At the DFT-r2SCAN level, Bi on Al's site in InAl7N8 (Cm) (an ordered alloy, on the 2a site with 4 N neighbours at a mean 1.91 Å) shows a nearest-neighbour Bi–N distance, charge state -1 of 2.28 Å and a displacement of Bi from the lattice site in charge state -1 of 0.17 Å.

At the r²SCAN+rVV10 level, the Bi$_\text{B}$ defect in hexagonal boron nitride shows a nearest-neighbour Bi–N distance, charge state +1 of 2.11 Å, a displacement of Bi from the lattice site in charge state +1 of 1.04 Å, a nearest-neighbour Bi–N distance, charge state 0 of 2.09 Å, a displacement of Bi from the lattice site in charge state 0 of 0.94 Å, a nearest-neighbour Bi–N distance, charge state -2 of 2.16 Å and a displacement of Bi from the lattice site in charge state -2 of 1.18 Å.

At the DFT-r2SCAN level, the Bi$_\text{Ga}$ defect in monoclinic GaAl$_7$N$_8$ (Cm) (an ordered alloy) (remark: this charge state isn't settled) shows a nearest-neighbour Bi–N distance, charge state -2 of 2.28 Å and a displacement of Bi from the lattice site in charge state -2 of 0.36 Å.